Formula  Symmetry  System  Functional  Remark  Result
clean (110) surface of molybdenum  -  MoO2Cl2 adsorbed on a full inhibitor layer of butylamine (bound by BuNH2 → C4H10N* + ½ H2; 5.9 per nm²), slab cell with a surface area of 1.54 nm²  transition-state theory on rev-vdW-DF2//r2SCAN+rVV10  not checked against measurements; it binds more strongly between the inhibitors; the adsorbed precursor is ionized, so this holds only at about one per cell; with estimated vibrations  Arrhenius activation energy of molecular desorption at 400 °C 0.48 eV; log10 of the molecular desorption rate constant in s⁻¹ at 250 °C 11.8; log10 of the molecular desorption rate constant in s⁻¹ at 400 °C 12.8
clean (10-10)-oriented slab of wurtzite ZnO  -  top Zn atom (originally bonded to 3 O) carrying 2 Cl and 2 PMe3 (the surface has 2 H on its O atoms), A = 1.34 nm² per surface cell  r2SCAN+rVV10  a state may be metastable  Bader atomic charge of Zn 0.99 e; total Bader charge on the ligands -0.87 e; outward atomic displacement of Zn 2.34 Å; minimum Zn-surface bond length 1.93 Å; remaining back-bond count of the Zn atom to the surface 1
aqueous conversion of [Cu(C2HO4)(H2O)5]⁺ (octahedral, doublet, ligand bound by 1 carboxyl O, protonated at carboxyl O) to [Cu(C2HO4)(H2O)3]⁺ (square pyramidal, doublet, ligand bound by 2 carboxyl O, protonated at carboxyl O)  -  balanced by liquid water; ligand, in any protonation state: oxalate  LC-ωPBE-D3(BJ)/SMD//B3LYP-D4 with no outer waters  not checked against measurements  ΔG° at 25 °C -9.0 kJ/mol
gas-phase protolysis Ru(EtCp)(dmpd) + HCOOH → Ru(EtCp)(HCOO) + Hdmpd  -  Hdmpd: 2,4-dimethyl-1,3-pentadiene, dmpd: 2,4-dimethylpentadienyl  ωB97X-D3(BJ)  -  first reactant's reacting Ru–C bond length 2.13 Å; Ru-C Mayer BO (reacting bond, reactant 1) 2.96; q(Ru) (Hirshfeld, reactant 1) 0.34 e; d(H–O) of the reacting bond in the second reactant 0.97 Å; Mayer bond order of the reacting H-O bond in the second reactant 0.95
pristine (0001) facet of Co  -  ordered monolayer of the carboxylic acid C13H26O2 (R-COOH → RCOO* + ½ H2, R = dodecyl)  optB88-vdW on rev-vdW-DF2 geometries  not checked against measurements; a small difference, which magnifies errors  ΔE_rxn per additional molecule for a coverage change from 3.81 to 4.76 nm⁻² (exothermic if negative) -2.7 eV; ΔE_rxn per additional molecule for a coverage change from 4.76 to 5.44 nm⁻² (exothermic if negative) -2.3 eV
gaseous nitrogen trifluoride (NF3)  -  N atom (bonded to 3 F), isolated gas-phase molecule  r2SCAN+rVV10  -  length of the N–F bond 1.38 Å
gas-phase dissociation ZrF3(NMe2) → ZrF3 + NMe2  -  -  PBE0-D3(BJ)//ωB97X-D3(BJ)  not checked against measurements  bond dissociation energy at 0 K 3.76 eV
non-crystalline Si3N4 with 4.3 surface NH2 and 4.3 surface NH per square nanometer  -  reaction N-H* + MoCl5 → N-MoCl4* + HCl at a full inhibitor layer of methanesulfonic acid (bound by MeSO3H + NH2* → CH3SO3* + NH3; 3.4 per nm²), less one molecule per cell,, slab cell with a surface area of 1.16 nm²  r2SCAN+rVV10  one patch of a glass that a learned potential made; the slab has a lower form  Bader atomic charge of the N atom taking part in the reaction, at the transition state -1.58 e; Bader atomic charge of the H atom taking part in the reaction, at the transition state 0.42 e; Bader atomic charge of the Mo atom taking part in the reaction, at the transition state 2.10 e; Bader atomic charge of the Cl atom taking part in the reaction, at the transition state -0.54 e
amorphous InGaZnO4 of low density (5.24 g/cm³)  -  In atom (neighbours O at 2.08, 2.09, 2.10 and 2.33 Å; nearest metal Zn at 3.01 Å; 1.84 Å from the defect) with the most spin in its sphere at an O vacancy (charge +1; the missing O was bonded to 2 In and 2 Zn; nearest metals In at 1.8 Å, In at 2.1 Å, Zn at 2.2 Å, Zn at 2.3 Å and Ga at 3.4 Å)  HSE06 on r2SCAN geometries  not checked against measurements; a learned potential made the glass; this method's Ga and In couplings were 30 to 70% too small in two measured radicals; the isotropic part lacks core polarization; this form is never the stable one in HSE06  isotropic hyperfine constant A_iso of ¹¹⁵In 3405 MHz; smallest-magnitude principal value of the ¹¹⁵In hyperfine tensor 3298 MHz; principal hyperfine parameter Aii of ¹¹⁵In (second largest in magnitude) 3301 MHz; principal ¹¹⁵In hyperfine coupling constant of greatest magnitude 3616 MHz
amorphous In-Ga-Zn-O (In:Ga:Zn = 3:1:1)  -  mean spectrum of 8 random O atoms, pristine structure from quench run 4, 1 eV line broadening, absolute energy scale set by the measured peak of ZnO  r2SCAN with a full core hole  not checked against measurements; a learned potential made the glass  cross section at the 1st of 2 maxima in the O K-edge NEXAFS spectrum 0.89 Mb; σ_peak (O K-edge, 2nd of 2 peaks) 0.87 Mb
amorphous In-Ga-Zn-O (In:Ga:Zn = 1:3:6)  -  Zn atom (bonded to 4 O; 2.89 Å from the defect) at interstitial H (charge -1; as H on metal; nearest metals Ga at 1.6 Å, In at 2.4 Å, Zn at 2.9 Å, Ga at 2.9 Å and Ga at 3.0 Å)  HSE06 on r2SCAN geometries  such values missed their lab check; a learned potential made the glass; usually not the lowest form at this charge  zinc-67 quadrupolar coupling C_Q -14.6 MHz
bare, unpassivated (-111) surface of the monoclinic polymorph of ZrO2  -  C atom (in C4F4; bonded to 2 C, and to Zr of the surface) of reacted hexafluorobutadiene (split into C4F4 (on O and Zr) and 2 × F (on Zr)), surface coverage 0.75 nm⁻²  HSE06 ΔSCF on r2SCAN+rVV10 geometries  its lab check passed, but had no case like this; other products may be lower; less sure, as electrons probably drifted into a level that the hole pulls down  BE(C 1s) relative to E_vac of the surface prior to adsorption (single-line experimental calibration) 289.41 eV
gaseous AlMe3(OH2)  -  name: aquatrimethylaluminium  CCSD(T)//ωB97X-D3(BJ)  not checked against measurements  IE_v 9.27 eV; first adiabatic ionization energy 8.11 eV
O vacancy in the vicinity of the a-Al2O3/a-ZrO2 interface  -  2.0 Å from interface 2 in a-Al2O3, coordinated by 3 Al and 1 Zr, EF at the a-ZrO2 VBM, chemical potential referenced to O2 molecules  r2SCAN  one site in one model; not checked against measurements  E^f (q = 0) 6.42 eV
alpha-quartz silica  P3221, no. 154  sulfur-for-oxygen substitution, total magnetic moment 0 μB for q = +2 and 1 μB for q = +1  DD-r2SCAN  it has rearranged away from the named sites; the same atoms are lower as another defect  ΔQ (+2/+1) 9.56 amu^½ Å; peak atomic displacement for the +2/+1 charge-state pair 0.77 Å
hexagonal gallium nitride  -  boron-for-nitrogen substitution, net charge +4, off-centre B in the optimised geometry, akin to an interstitial with an adjacent vacancy  r2SCAN  rough, as a distortion around the defect is nearly unstable  on-site spring constant k_min of boron in the most compliant direction 15.7 eV/Å²; middle eigenvalue of the on-site force-constant matrix of B 32.3 eV/Å²; largest eigenvalue of the on-site force-constant matrix of B 33.6 eV/Å²